Simulation summary

YCu4Zn2 in I4/mmm, (101) surface, 3.9 Å film by vdW-DF3-opt1 (remark: doubtful: it includes the strain energy of another functional's geometry) => specific surface energy 1.65 J/m2
lutetium palladium silicide LuPd₂Si in Pnma, (1 0 0) face, 7.1 Å thick by HSE => electronic density of states near the Fermi level (within about 0.2 eV) 0.608 states/eV per atom
NaAg₃ZrSeS₃ in R3m by MACE-MPA-0 (machine-learned potential) => polycrystalline transverse sound velocity 1.724 km s⁻¹, θ_D from the mean sound velocity 192.4 K
KAuC2 in P4/mmm, (110) surface, 14.9 Å film by r²SCAN => ionization potential 4.99 eV
Ca-Mg-Au-Al compound CaMgAuAl in C2/m, (1 1 0) face, 8.1 Å thick by r²SCAN => electron work function 3.95 eV
W2SeTe3, Mo substituting for W (next to 2 Se and 4 Te) in a sheet, 1 in 12 by GGA-PBEsol => ΔE_sub -0.54 eV
PbGeSn2Se3Te in Amm2 by r2SCAN+rVV10 => ρ 6.664 g/cm^3, average nearest-neighbour interatomic distance 2.727 Å, unit-cell edge length a 8.627 Å, cell parameter along the b axis 4.266 Å, lattice constant c 11.94 Å, average nearest-neighbor distance around Pb (CN = 5) 3.127 Å
Mg₂Zn₃S₂O₃ in P1 by r2SCAN+D3(BJ)-ATM => hole effective mass m_h* harmonically averaged over directions 0.804 m0, enthalpy of mixing ΔH_mix from the C2 end members Mg₂Zn₃O₅ and Mg₂Zn₃S₅ 59.23 meV atom⁻¹
Ti-V-Ru-Sn compound TiVRuSn in F-43m, (1 1 0) face, 4.4 Å thick by r²SCAN => net magnetic moment μ 0.76 μB/atom
In₂GaAs₂Sb in Pmm2 by r²SCAN => unit-cell edge length a 4.310 Å, cell parameter along the b axis 4.325 Å, lattice constant c 18.42 Å
Pb₆Sn₂Se₇Te in Pm, Sb_Se (site 4 of 7), 1 of 14 replaced by HSE (remark: doubtful: it includes the strain energy of another functional's geometry) => ΔE_sub 1.75 eV
InAl₂PSb₂ in P3m1, (11-20) face, 4.3 Å thick by GGA-PBEsol => specific surface energy 0.43 J/m2
potassium technetium oxide KTcO₃ in P2₁/m by HSE => theoretical bandgap energy 2.51 eV
tavorite-type VPO₄F, neutral Va_V, supercell of 28 atoms by PBEsol+DMFT => maximum long-time d-shell magnetic moment in the paramagnetic phase 0.028 μB, largest unscreened (instantaneous) d-shell local moment 1.425 μB
Mg2Sc2Ag3Zn in P-4m2, neutral Sc vacancy, 32-atom cell by r²SCAN => average outward breathing displacement of the defect's nearest neighbours -0.191 Å, max. displacement of host atoms 0.340 Å
ThPtIn in P-62m, neutral Th-on-In antisite, 27-atom cell by r²SCAN => average outward breathing displacement of the defect's nearest neighbours 0.057 Å, max. displacement of host atoms 0.138 Å
NiAs-type AlP in P6₃/mmc, In_Al, 1 of 18 replaced by PBEsol+D3 => electronic density of states near the Fermi level (within about 0.4 eV) 0.198 states/eV per atom
Pd-Au compound PdAu in R-3m, Ag_Au, 1 of 16 replaced by GGA-PBEsol (remark: doubtful) => ΔE_sub -0.06 eV
Mg-Zr-Cu compound MgZr₄Cu in P4/mmm by TM => electronic density of states near the Fermi level (within about 0.2 eV) 0.789 states/eV per atom
Ba-Cu-Ga compound BaCuGa₃ in I4mm, neutral Va_Cu, relative to the pure elements, supercell of 25 atoms by GGA-PBEsol => defect formation enthalpy ΔH_f 0.87 eV
Mo-Ir-Co compound Mo₂IrCo in P4/mmm by HSE => electronic density of states near the Fermi level (within about 0.4 eV) 0.469 states/eV per atom
Cd₂Sn₂AsP₃ in Fmm2 by GGA-PBEsol => heat of formation -0.07 eV atom⁻¹
Cs3MnI5 in I4/mcm, Ra substituting for Cs (10-fold site), 1 in 12 by GGA-PBEsol => net magnetic moment of the simulation cell (spin only) 19 μB, largest single-site spin moment (m_max) 4.199 μB
In-Sn compound In₈Sn in I4/mmm, (0 0 1) face, 5.0 Å thick by r²SCAN (remark: doubtful) => electronic density of states near the Fermi level (within about 0.2 eV) 0.642 states/eV per atom